{"compound": "NiAs-type BaO", "space_group": "P63/mmc", "system": "Ca substituting for Ba, 1 in 18", "method": "DFT-r2SCAN", "substitution energy [eV]": -0.08}